DFT-HSE06 predicts that LiZrPtGa in F-43m has a theoretical Eg^dir of 2.374 eV. DFT-r2SCAN predicts that TiMoZnAl in Pmmm has a volumetric mass density of 6.553 g cm⁻³, a nearest-neighbor distance averaged over all atoms of 2.661 Å, a cell length a of 3.522 Å, a cell parameter along the b axis of 3.990 Å, a lattice constant c of 4.259 Å and an average Zn-site bond length (12 nearest neighbors) of 2.781 Å. DFT-HSE06 gives Ti3Ge in I4/mmm a formation energy of -0.43 eV atom⁻¹. DFT-HSE06 predicts that Cd3HgSn4Se4 in P3m1 (remark: doubtful: this method may have relaxed the cell to another structure than the given one) has a formation energy of -0.22 eV atom⁻¹.